Simulation summary

compound; symmetry; system; functional; remark; result; measured
CoNiCuAl; I4̄m2; -; SevenNet-l3i5 (machine-learned potential); -; "Hill shear modulus 63.54 GPa; Young's modulus E in the Hill approximation 172.0 GPa; elastic tensor component C11 241.4 GPa; elastic tensor component C12 182.7 GPa; elastic tensor component C13 173.5 GPa; elastic tensor component C33 224.1 GPa"; -
TiVO₄; I4̄m2; -; LAK; -; magnetic moment per atom 0.17 μ_B/atom; -
shandite Co₃InSnS₂; -; under biaxial strain of +3% in the (112̄0) plane, other dimensions fixed; PET-OMat-S (machine-learned potential); -; "strain energy Es 18.04 meV/atom; average of the two in-plane principal stresses (tension taken as positive) 5.613 GPa"; -
NaBiTi2O6; P4mm; -; r²SCAN; -; "theoretical density 5.623 g/cc; average nearest-neighbor distance ⟨dNN⟩ 1.953 angstrom; a 5.389 angstrom; shortest interatomic distance involving Bi 2.280 angstrom"; Na0.5Bi0.5TiO3 (alloy, rhombohedral perovskite, R3c): density 6.01 g/cm³ (ceramic, X-ray density, powder XRD Rietveld)
Ge₂ZrSnO₆; R3m; -; LAK; -; electron effective mass 0.73 m0; -
Sr₂TiIrO₆; P4/mmm; -; LDA; without LO-TO splitting; highest Γ-point phonon frequency 829 cm-1; -
ScAgCdAl; F-43m; -; PET-OMat-S (machine-learned potential); -; average volume per atom 19.2 Å³ per atom; -
MgCd₂S₃; Pmn2₁; -; HSE06@PBE; -; calculated band gap 2.51 eV; -
CoNiCu; P3m1; -0.8% uniaxial strain along [11-20]; PBE; -; average volume per atom 11.2 Å³ per atom; -
Co₄GaGe₃; R3; -; LDA; -; "electronic density of states near the Fermi level (within about 0.2 eV) 0.870 states/eV per atom; spin polarisation near the Fermi level -23.65 %; max. atomic spin moment ms 0.170 μB"; -
Li₄SiGeO₆; Cm; ε = +2.4% along [001], all other strain components zero; HSE06@PBE; -; calculated band gap 6.00 eV; -
Ta₂NbN₃; P6̄; (0001) plane strained biaxially by -1.2%; PBE; -; εzz (z normal to the (0001) plane) 0.634 %; -
zinc-blende InP; F-43m; +2% uniaxial strain along [111], other dimensions held; GW (G0W0 from PBE); -; calculated direct band gap 1.102 eV; unstrained InP (cubic (-43m), F-43m): band gap 1.35 eV
LiBiO₂; P4mm; -; rev-vdW-DF2; -; lowest optical phonon frequency at Γ (imaginary shown as negative) 216.2 cm-1; -
MoSeTe; -; free-standing 2D crystal, -0.75% in-plane uniaxial strain perpendicular to the shortest lattice vector; PBE; -; "hole effective mass (harmonic mean over directions) 0.834 m0; strain energy Es 0.602 meV/atom; uniaxial membrane stress (negative in compression) -0.693 N/m"; -
Al₂PAs; R3m; (0001) plane strained biaxially by +3%; PET-OMat-S (machine-learned potential); -; "strain energy Es 19.71 meV/atom; average of the two in-plane principal stresses (tension taken as positive) 4.553 GPa"; -
InGaAsSb; R3m; (0001) plane strained biaxially by +3%; PET-OMAD-S (machine-learned potential); -; "strain energy Es 13.82 meV/atom; average of the two in-plane principal stresses (tension taken as positive) 2.498 GPa"; -
PtPd₂CoSi₄; Pm; -; PBE; -; ΔHf -0.57 eV atom⁻¹; -
WMoTe₄; P6̄m2; -; r2SCAN+rVV10; -; "Hill shear modulus 31.08 GPa; Young's modulus E in the Hill approximation 74.03 GPa; elastic tensor component C11 134.1 GPa; elastic tensor component C12 29.71 GPa; elastic tensor component C13 11.26 GPa"; -
Ag₅Ti₂F₁₃; C2/m; -; HSE06; -; calculated band gap 3.56 eV; -
SnGeS₂Se₂; Pm; -; PET-OMAD-S+D3(BJ) (machine-learned potential); -; lowest optical phonon frequency at Γ (imaginary shown as negative) 79.83 cm-1; -
MnFeO₂; I4₁/amd; -; r2SCAN+rVV10; -; calculated band gap 0.00 eV; -
In₄C₂Sn; R3m; -; rev-vdW-DF2; -; average volume per atom 21.5 Å³ per atom; -
Ti₂GeO₆; C2; -; vdW-DF2; -; average volume per atom 17.2 Å³ per atom; -